Computed values

Within r²SCAN, interstitial H atom in the vicinity of the a-HfO2/a-In3GaZn2O8 interface (0.2 Å from interface 1 in a-HfO2, bonded to 1 O for q = +1 and to 1 In + 1 Zn for q = -1) (remark: one site in one model; one charge is only metastable; the same calculation in HSE06 missed its lab check) is found to have a (+1/-1) charge transition level above the VBM of amorphous In3GaZn2O8 of 1.97 eV.
interstitial H atom in the vicinity of the a-Al2O3/a-In3GaZn2O8 interface (3.2 Å from interface 1 in a-Al2O3, bonded to 1 O for q = +1 and to 2 Al + 1 Zn for q = -1) was studied in r²SCAN (remark: one site in one model; one charge is only metastable; the same calculation in HSE06 missed its lab check), where its (+1/0) charge transition level above the VBM of amorphous In3GaZn2O8 equals 4.41 eV.